| Compound | Case | Functional | Remark | Result |
|---|---|---|---|---|
| substitutional carbon (C_O) with additional hydrogen near the a-SiO2/a-InGaZnO4 heterointerface | z = 1.7 Å into amorphous InGaZnO4, with z = 0 at interface 1 | HSE06 | one site in one model; a metastable level; the passivant doesn't stay bonded at the defect; includes a wider rearrangement of the stack; an unsure charge correction; this method missed its lab check | thermodynamic charge-state transition energy (+4/+3) measured from the valence band top of amorphous InGaZnO4 1.66 eV |
| interstitial O near the interface of amorphous HfO2 on amorphous InGaZnO4 | 1.1 Å into the amorphous InGaZnO4 from interface 1, bonded to 1 Hf + 1 O + 1 Zn at charge +2, bonded to 2 In + 1 Zn at charge -2 | TASK | one site in one model; the glass itself may hold the carrier; includes a wider rearrangement of the stack; the defect moves or rebonds away from this site; not converged with the cell's size; the same calculation in HSE06 missed its lab check | thermodynamic charge-state transition energy (+2/-1) measured from the valence band top of amorphous InGaZnO4 0.28 eV; thermodynamic charge-state transition energy (-1/-2) measured from the valence band top of amorphous InGaZnO4 0.72 eV |
| complex of a Ga vacancy and 3 added H near the a-Al2O3/a-InGaZnO4 interface | z = 2.2 Å into amorphous InGaZnO4, with z = 0 at interface 1 | TASK | one site in one model; the glass itself may hold the carrier; the passivant doesn't stay bonded at the defect; the defect moves or rebonds away from this site; includes a wider rearrangement of the stack; its depth differs with its charge; the same calculation in HSE06 missed its lab check | thermodynamic charge-state transition energy (+2/0) measured from the valence band top of amorphous InGaZnO4 0.07 eV |